First-principles data

Formula  Symmetry  Theory  Result
Mn6CoRu  No. 65  r2SCAN meta-GGA  formation energy -0.1 eV per atom
ZrMn6Ge6  P6/mmm  r2SCAN meta-GGA  magnetic moment 0.0 μB per atom
Ru4Al3Ge  No. 47  r2SCAN meta-GGA  bulk modulus 228 GPa
TlAgCdTe3  No. 8  r²SCAN+rVV10  volume 35 Å³ per atom